{"formula": "corundum (aluminum(III) oxide)", "case": "C_O–V_O center, charge +1, spin 1/2, about C1 symmetry, nucleus: Al with 5 O at 1.84 to 2.06 Å and 1 C at 2.08 Å, 2.08 Å from the atom with the most spin", "xc": "DD-PBE0 on HSE06 geometries", "²⁷Al quadrupolar coupling constant [MHz]": -6.23, "N↑ − N↓ in the atom's Voronoi cell [electrons]": 0.044}